DFT results

At the r2SCAN level, Ti5Ir in P4/mmm shows a volume of 16.4 Å³ per atom. At the r2SCAN level, MgHg3SSe3 in P3m1 (remark: without LO-TO splitting) shows a top optical phonon of 290 cm⁻¹. According to PBEsol, ordered Mg0.4Cd0.6S0.2Se0.8 in Imm2 has a mean electron mass of 0.13 electron masses. At the r2SCAN level, Ba5AuZn4 in P4/mmm shows a bulk modulus of 25 GPa. According to r2SCAN, TaIr2Al3 in P4/mmm has a volume of 14.5 Å³ per atom. At the r²SCANh level, Ba2TlSbO6 in Fm-3m (-4.5% biaxial strain in the (001) plane, other dimensions held) shows a calculated smallest direct gap of 1.812 eV. According to CHGNet 0.3.0 (machine-learned potential), Nb2TiMo in P4/mmm (-0.5% uniaxial strain along [001]) has an energy relative to the unstrained cell of 0.090 meV/atom and a uniaxial stress, positive in tension of -0.328 GPa. According to PBEsol+DMFT, TiFe4Zn in F-43m has a largest lasting moment of a d shell in the paramagnet of 0.922 μB, a largest instantaneous moment of a d shell of 1.959 μB and a mass enhancement of the quasiparticles of 2.293. At the r2SCAN level, FeCoSn4 in I422 shows a net moment of 0.50 μB per atom. According to DD-r²SCANH, RbNa2MnO4 in I-4 has a net moment of 0.25 μB per atom. At the MACE-MPA-0+D3(BJ) (machine-learned potential) level, silver cyanide in R3m shows a volume of 17.4 Å³ per atom. At the vdW-DF-cx level, Hf2Fe2Zn in Immm shows a density of states within about 0.2 eV of the Fermi level of 0.727 states/eV per atom. According to PBEsol, Co2AgPd in P2_1/m (on the lattice of Co2NiPd) has a density of states within about 0.2 eV of the Fermi level of 0.730 states/eV per atom, a spin polarisation near the Fermi level of -61.27 % and a largest spin moment on one atom of 1.748 μB. At the PBEsol level, Gd2Pt5Si2 in P4/mmm shows a density of states within about 0.2 eV of the Fermi level of 0.417 states/eV per atom, a spin polarisation near the Fermi level of -8.40 %, a shear modulus (Hill average) of 58.21 GPa, a Young's modulus (Hill average) of 156.7 GPa, an elastic constant C11 of 225.2 GPa and an elastic constant C12 of 116.1 GPa. According to HSE06, UCuSn in P6_3/mmc (+3% biaxial strain in the (0001) plane) has a density of states within about 0.2 eV of the Fermi level of 0.524 states/eV per atom, a spin polarisation near the Fermi level of 2.83 % and a largest spin moment on one atom of 2.392 μB. According to PBEsol, RbIF in I4/mmm has a hole mass (harmonic mean over directions) of 1.145 m_e. At the CHGNet 0.3.0 (machine-learned potential) level, FeCoSi in Pnma (at 7.5 GPa) shows a volume of 10.3 Å³ per atom. At the HSE06 level, Ni5In2Bi in I4/mmm (remark: doubtful: it includes the strain energy of another functional's geometry) shows an energy of formation of 0.04 eV per atom. At the LDA level, Ba5Mg in Cmmm (remark: doubtful: it includes the strain energy of another functional's geometry) shows an energy of formation of 0.06 eV per atom. According to HSE12s, Zn2InSb2 in I4/mmm (-1.2% biaxial strain in the (110) plane) has a density of states within about 0.2 eV of the Fermi level of 0.305 states/eV per atom, an energy relative to the unstrained cell of 1.376 meV/atom and a mean in-plane stress, positive in tension of -0.616 GPa. According to HSE06, Rb2NaTa3O9 in P-3m1 has a calculated band gap of 3.47 eV. According to r²SCAN+D3(BJ), CaMgTi4O10 in Amm2 has a volume of 13.7 Å³ per atom. According to r2SCAN, Gd3Si7 in Cmmm (remark: without LO-TO splitting) has a top optical phonon of 441 cm⁻¹. According to MACE-MPA-0 (machine-learned potential), Y3PS2 in C2/c has a volume of 21.8 Å³ per atom. According to EV93, ordered Pb2CdTe0.5S0.5Se2 in C2 has a calculated smallest direct gap of 0.924 eV. At the HSE06 level, Li2Nb2Se3S in P3m1 shows a calculated smallest direct gap of 1.550 eV. At the HSE06 level, Al2B3As3Sb2 in Imm2 (+3% uniaxial strain along [010]) shows a calculated band gap of 0.00 eV. According to PBEsol, CaSnSeO6 in P312 has a bulk modulus of 108 GPa. At the SevenNet-l3i5 (machine-learned potential) level, CuV3O8 in C2/m (+0.5% biaxial strain in the (010) plane) shows an energy relative to the unstrained cell of 0.128 meV/atom and a mean in-plane stress, positive in tension of 0.317 GPa. At the HSE06 level, ZnZrF6 in P-31c shows a calculated band gap of 8.33 eV. At the r2SCAN level, TiCoNi in I4mm (at 7.5 GPa) shows a net moment of 0.36 μB per atom. According to SG4, NiHgC6N6 in Fm-3m has a volume of 22.2 Å³ per atom.